First-principles data

compound	case	method	remark	result
clean W(110)	reaction MoCl5 → MoCl4* + Cl* at a full inhibitor layer of trimethoxy(phenyl)silane (bound by SiPh(OMe)3 → SiC9H13O3* + ½ H2; 1.3 per nm²), less one molecule per cell,, A = 1.48 nm² per cell	rev-vdW-DF2//r²SCAN+rVV10	not checked against measurements; other bonds change too	reaction energy to the adsorbed products, relative to the separated reactants -6.20 eV
clean Ru(0001)	reaction SiMe2(tBu)(NMe2) → C8H20NSi* + H* (by C-H scission; SiMe2(tBu)(NMe2) = (tert-butyl)(dimethylamino)dimethylsilane), A = 1.01 nm² per cell	rev-vdW-DF2//r²SCAN+rVV10	not checked against measurements	energy change from isolated reactants to adsorbed products, surface annealed -1.76 eV
the reaction H2* + I* → HI* + H* on Si-terminated tetragonal MoSi2(112)	-	rev-vdW-DF2	not checked against measurements	reaction energy for separately adsorbed reactants and products 0.80 eV
the reaction CHCHCC* → C2H2* + C2* on Mo(111)	-	rev-vdW-DF2	not checked against measurements	reaction energy for separately adsorbed reactants and products -0.66 eV
hydroxylated (101) surface of α-cristobalite SiO2, 4.9 OH nm⁻², all single silanols	reaction Hf-O-H* + Hf(NMe2)4 → Hf-O-Hf(NMe2)3* + HNMe2 (next cycle's ligand exchange; following O-H* + HfCl4 → O-HfCl3* + HCl and then O-HfCl3* + H2O → O-HfCl2(OH)* + HCl and then O-HfCl2(OH)* + H2O → O-HfCl(OH)2* + HCl and then O-HfCl(OH)2* + H2O → O-Hf(OH)3* + HCl; the grafted Hf is bonded to one O and one OH of the surface), A = 1.63 nm² per surface cell	rev-vdW-DF2//r²SCAN+rVV10	not checked against measurements; other bonds change too	E(separated products) − E(separated reactants) -1.35 eV; reaction energy excluding product desorption (separated reactants to adsorbed products) -2.64 eV; energy required to desorb the gaseous product 1.28 eV
a-Si3N4 with 4.3 NH2/nm² and 4.3 NH/nm²	reaction N-H* + Ru(tmm)(CO)3 → N-Ru(CO)3(tmm·H)* (Ru(tmm)(CO)3 = tricarbonyl(trimethylenemethane)ruthenium) at a full inhibitor layer of methanesulfonic acid (bound by MeSO3H + NH2* → CH3SO3* + NH3; 3.4 per nm²), A = 1.16 nm² per cell	r²SCAN+rVV10	not checked against measurements; its edge-sharing tetrahedra may be unusually reactive; one patch of a glass that a learned potential made; the slab has a lower form	reaction energy to the adsorbed products, relative to the separated reactants 0.77 eV
clean TiN(100)	reaction PhPO3H2 → C6H6O3P* + H* (by O-H scission, with the H going to the surface's N; PhPO3H2 = phenylphosphonic acid), A = 1.16 nm² per cell	optB88-vdW//r²SCAN+rVV10	not checked against measurements	reaction energy to the adsorbed products, relative to the separated reactants -2.84 eV
surface reaction TiBr4(ads) + AlCl3(ads) → AlBrCl3(ads) + TiBr3(ads) on Al-terminated Al3Ti(110)	-	optB88-vdW//rev-vdW-DF2	this method puts whole depositions too far uphill; the program warned about an electronic state	reaction energy for separately adsorbed reactants and products 0.82 eV
the reaction Ti(CH3)Cl3* + H* → TiCl3* + CH4* on Al-terminated γ-TiAl(110)	-	r²SCAN+rVV10//rev-vdW-DF2	this method puts whole depositions too far uphill; the energy of spin polarization is rev-vdW-DF2's; the slab's lower magnetic state isn't used	reaction energy for separately adsorbed reactants and products 0.43 eV
the reaction NHNH* → NHN* + H* on Ni(111)	-	optB88-vdW//rev-vdW-DF2	not checked against measurements	reaction energy for separately adsorbed reactants and products -0.14 eV
surface reaction RuCl2(CO)3_ads → RuCl2(CO)2_ads + CO_ads on RuAl(100), Al termination	-	rev-vdW-DF2	this method puts whole depositions too far uphill	reaction energy for separately adsorbed reactants and products -0.17 eV
Si(100)-p(2×2) (bare surface, buckled dimers)	reaction Si3H8 → SiH(SiH3)2* + H*, A = 1.18 nm² per cell	optB88-vdW//r²SCAN+rVV10	not checked against measurements	reaction energy to the adsorbed products, relative to the separated reactants -2.36 eV